Computed values

## Si2SO3 (C2)
r2SCAN meta-GGA results
calculated energy band gap: 5.35 eV

## NaHf2N3 (P-3m1)
M06 results
calculated energy band gap: 3.79 eV

## LiScPtSn (F-43m)
HSE06 hybrid DFT results
calculated energy band gap: 1.11 eV

## Rh5Ni (P4/mmm), +2% axial strain in the [001] direction
HSE06 hybrid DFT results
calculated energy band gap: 0.00 eV